First-principles data

Crystal; Symmetry; Case; Theory; Result
YAg2F6; No. 12; -; r2SCAN; "effective mass of holes along c* 4.1 m_0; hole effective mass along [100] 6.5 m_0; effective hole mass parallel to b 16 m_0"
BiZrSbO6; No. 163; -; r2SCAN shifted to the HSE06 gap; "static refractive index n(0) 2.13; high-frequency dielectric constant 4.53; refractive index at 589 nm 2.19; long-wavelength birefringence 0.064; birefringence at a wavelength of 589 nm 0.063; reciprocal dispersive power 25"
La2MgGa3Al4; No. 115; -; r2SCAN; "bandwidth of hyperbolic dispersion 0.00 eV; average interband contribution to Im(ε) in the 800–2500 nm range 41"
Sc6GeC2S3; No. 12; -; r2SCAN; "electron occupation of the 3d subshell per scandium atom 1.7; normalized first moment of the occupied Sc 3d projected density of states about E_F -2.85 eV; electron occupation of the 4s subshell per germanium atom 1.4; normalized first moment of the occupied Ge 4s projected density of states about E_F -8.37 eV; electron occupation of the 4p subshell per germanium atom 3.3; normalized first moment of the occupied Ge 4p projected density of states about E_F -1.74 eV"
CeCd2; No. 191; -; r2SCAN; magnetic moment on the cerium atom 1.23 μ_B
Cu2AuGa; Pmmn; -; r2SCAN; "bare Drude plasma energy 7.72 eV; minimum unscreened plasma energy over polarizations 6.95 eV; ħω of the lowest plasmon 14.28 eV; Q_LSP (−ε′/ε″) at 633 nm 1.3; absorptance averaged over the solar spectrum in the opaque limit 25 %; visible transmittance T_vis at a film thickness of 10 nm 38 %"
CaZr4S8; R-3m; -; HSE06; theoretical bandgap 0.00 eV
CaIrInSn; No. 38; -; r2SCAN; "elastic modulus c44 32.7 GPa; elastic modulus c55 41.5 GPa; elastic modulus c66 70.0 GPa"
SrCuSi; P63/mmc; -; r2SCAN; "volume-normalized absorption cross section of a small nanosphere in water (400–700 nm) 41 μm²/μm³; volume-normalized absorption cross section of a small nanosphere in water (700–1350 nm) 3.4 μm²/μm³"
Hf4AuC2N; No. 166; -; r2SCAN; "Im ε_inter at ħω = 0.5 eV 29; Im ε_inter at ħω = 0.75 eV 34; Im ε_inter at ħω = 1 eV 29; Im ε_inter at ħω = 1.25 eV 30; Im ε_inter at ħω = 1.5 eV 23; Im ε_inter at ħω = 2 eV 8.7"
ZnGa4; P-421c; -; r2SCAN; ρλ figure of merit along the worst transport axis 14.9 ×10⁻¹⁶ Ω m²
Nb4AuInC2; No. 187; -; r2SCAN; "color coordinate L* 76; CIE 1976 a* coordinate 4; CIELAB b* -2; colour coordinate C* (CIELAB) 4"
Cr2Ge2O7; No. 12; -; r2SCAN+U; elastic modulus c46 14.9 GPa
Nb5VRu4; P4/mmm; -; r2SCAN; "plasma frequency ω_p 3.69 eV; Fermi-surface rms average of v_F 2.97 ×10⁵ m/s; ρλ 12.4 ×10⁻¹⁶ Ω m²; smallest intraband plasma frequency 2.34 eV; maximum Drude plasma frequency 4.20 eV; ρ × λ (best axis) 9.50 ×10⁻¹⁶ Ω m²"
SrPt2GaSn; No. 11; -; r2SCAN; ρλ figure of merit along the worst transport axis 23.4 ×10⁻¹⁶ Ω m²
ZrPd2; I4/mmm; -; r2SCAN; "λ_dip (reflectance) 720 nm; reflectance R(λ_dip) 37 %"
Sr3Al11; No. 71; -; r2SCAN; "450 nm reflectance 66 %; 550 nm reflectance 63 %; 633 nm reflectance 62 %; 650 nm reflectance 61 %"
BaNiGe3; I4mm; -; r2SCAN; "first-neighbor distance r(Ni–Ge) 2.44 Å; first-neighbor distance r(Ba–Ge) 3.30 Å"
YScZn3; No. 12; -; r2SCAN; "avg. Bader vol. (Y) 17.8 Å^3; avg. Bader vol. (Sc) 12.5 Å^3; avg. Bader vol. (Zn) 22.5 Å^3"
CuMg2V2O8; No. 14; -; r2SCAN; "electron occupation of the 3d subshell per copper atom 9.2; centre of gravity of the occupied Cu 3d states with respect to the top of the valence band -1.95 eV; electron occupation of the 3d subshell per vanadium atom 2.9; centre of gravity of the occupied V 3d states with respect to the top of the valence band -3.81 eV; electron occupation of the 2p subshell per oxygen atom 5.0; centre of gravity of the occupied O 2p states with respect to the top of the valence band -2.94 eV"
EuBi3V4O16; No. 115; 151Eu Mössbauer spectrum; r2SCAN; Eu IS vs. EuF3 1.2 mm/s
Ag3Te2Se4; No. 12; -; r2SCAN+rVV10; formation energy per atom -0.02 eV/atom
BaPdF4; No. 70; -; r2SCAN; volume 17.1 Å3/atom
Ge2Te2S; No. 36; -; r2SCAN+rVV10; formation energy per atom -0.06 eV/atom